Computed values

According to optB86b-vdW, a NaSbTe2(11-20) slab (space group No. 156) (15.6 Å thin film) (remark: doubtful: the cells may differ in a second way, such as a distortion that only some of them made, so their differences needn't come from the stated change) has an ionization potential of 5.20 eV.
According to DFT-PBEsol, a FeCo4(001) slab (space group No. 12) (10.5 Å thin film) has a magnetic moment of 1.83 μB/atom.